Calculations on cubic perovskite TiPbO3 (started as Pm-3m) with r2SCAN meta-GGA yield an enthalpy of formation of -2.52 eV/atom. As measured, TiPbO3 (macedonite, P4mm) has a formation enthalpy of -1198.7 kJ/mol (298.15 K).

Calculations on rhombohedral Bi2NiSiO6 (R3, No. 146) with DFT (PBEsol) yield an enthalpy of formation of -1.53 eV/atom.

Calculations on a sheet of SnMg2Se6S with DFT (PBE) yield an enthalpy of formation of -0.47 eV/atom.

Calculations on monoclinic GaIn2BP4 (Pm, No. 6) with SevenNet-0 (machine-learned potential) yield an enthalpy of formation of -0.11 eV/atom.